Compound; Symmetry; Theory; Calculated band gap [eV]
ThTe₂; Fm3̄m, #225; HSE; 1.23
CaOs2P2; I4/mmm; r²SCAN; 0.00
double perovskite Cs2AgAsCl6; Fm-3m; HSE; 2.05
SrSiH₆; R3̄m, #166; G0W0 with spin-orbit coupling; 4.19